Computed values

HSE06 predicts that a complex of Be at the Ga position and In at the Ga position in wurtzite GaN in P6$_{3}$mc (charge 0, spin 1/2, about C1 symmetry, nucleus: Ga with 4 N at 1.93 to 1.95 Å, 1.94 Å from the atom with the most spin) (remark: the isotropic part lacks core polarization) has an A$_{iso}$(⁶⁹Ga) of -96.4 MHz and a Ga-69 dipolar hyperfine constant A$_{dip}$ (A∥ = A$_{iso}$ + 2A_dip) of -0.63 MHz. HSE06 gives Ta on Ga's site in beta-Ga2O3 in C2/m (charge +1, spin 1/2, on the Ga site with 6 O at a mean 2.00 Å, about Cs symmetry, nucleus: Ga with 6 O at 1.91 to 2.08 Å, 3.14 Å from the atom with the most spin, mean of 2 alike) (remark: sensitive to the k-mesh; the isotropic part lacks core polarization) an A$_{iso}$(⁶⁹Ga) of 316 MHz and a Ga-69 dipolar hyperfine constant A$_{dip}$ (A∥ = A$_{iso}$ + 2A_dip) of 2.85 MHz. DD-PBE0 on HSE06 geometries predicts that a complex of N at the As position and Sn at the Ga position in cubic AsGa (charge 0, spin 1/2, about C3v symmetry, nucleus: Ga with 4 As at 2.45 to 2.47 Å, 5.95 Å from the atom with the most spin, mean of 3 alike) (remark: a mean over unlike nuclei or directions; the isotropic part lacks core polarization) has an A$_{iso}$(⁶⁹Ga) of 39.5 MHz and a Ga-69 dipolar hyperfine constant A$_{dip}$ (A∥ = A$_{iso}$ + 2A_dip) of 1.07 MHz.